| Crystal | Space group | System | Method | γ$_{surf}$ [J m⁻²] |
|---|---|---|---|---|
| Mg$_4$Sr$_3$ON$_4$ | P2/m, no. 10 | (10$\bar{3}$)-oriented surface | r2SCAN meta-GGA | 0.75 |
| Al$_3$IrZr$_2$ | R$\bar{3}$m, no. 166 | (21$\bar{3}$1)-oriented surface | r2SCAN meta-GGA | 2.07 |
| Sc6Pd16Ge7 | Fm-3m | (331) surface | r2SCAN meta-GGA | 1.43 |
| ReAl$_{11}$Ga$_{12}$N$_{24}$ | R3, no. 146 | (10$\bar{1}$0)-oriented surface | r2SCAN meta-GGA | 2.08 |
| In$_{14}$PdGe$_6$S$_{28}$ | P1, no. 1 | (001)-oriented surface | r2SCAN meta-GGA | 0.28 |
| ordered Hf$_{0.25}$Ti$_{0.75}$C | Pm$\bar{3}$m, no. 221 | (100)-oriented surface | r2SCAN meta-GGA | 1.75 |
| Ir$_5$Ge$_3$ | I4/mcm, no. 140 | (101)-oriented surface | r2SCAN meta-GGA | 0.37 |
| NiCo$_2$W$_2$TaB$_3$ | P2$_1$/c, no. 14 | (001)-oriented surface, no spin | r2SCAN meta-GGA | 3.74 |
| LaGa5Pb | P4/nmm | (001) surface | GGA-PBEsol | 0.20 |
| TaTi$_3$LaN$_5$ | Pmmn, no. 59 | (106)-oriented surface | r2SCAN meta-GGA | 1.20 |
| ZrSiS | P4/nmm | (001) surface | GGA-PBEsol | 0.46 |
| CuBiO$_2$ | C2/c, no. 15 | (010)-oriented surface | r²SCAN+U+rVV10 | 0.26 |
| BaFeO$_4$ (barium ferrate) | Pnma, no. 62 | (210)-oriented surface | r2SCAN meta-GGA | 0.36 |
| ZrThO$_4$ | P2$_1$, no. 4 | (101)-oriented surface | r2SCAN meta-GGA | 1.33 |
| MoNbN$_3$ | Cmcm, no. 63 | (023)-oriented surface | r2SCAN meta-GGA | 1.31 |
| BiSbTeSe2 | R3m | (0001) surface | r²SCAN+rVV10 | 0.18 |
| CuAl3O6 | R3 | (0001) surface | r²SCAN+U | 1.57 |
| stannite SnBeCu$_2$S$_4$ | - | (001)-oriented surface | r2SCAN meta-GGA | 0.52 |
| WSnNaCs$_4$O$_3$F$_9$ | P2$_1$/m, no. 11 | (10$\bar{2}$)-oriented surface | r2SCAN meta-GGA | 0.22 |
| CuGaTe$_2$ (copper gallium telluride) | Pna2$_1$, no. 33 | (120)-oriented surface | r²SCAN+rVV10 | 0.47 |
| ordered AlSb$_{0.5}$As$_{0.5}$ | Pmn2$_1$, no. 31 | (010)-oriented surface | r²SCAN+rVV10 | 0.77 |
| LiMgMnIn12Ga2As16 | Fmm2 | (010) surface | r²SCAN+rVV10 | 0.71 |
| InTi$_2$N | P6$_3$/mmc, no. 194 | (10$\bar{1}$1)-oriented surface | r2SCAN meta-GGA | 1.66 |
| CdF$_2$·2H$_2$O | C222$_1$, no. 20 | (001)-oriented surface | r²SCAN+rVV10 | 0.51 |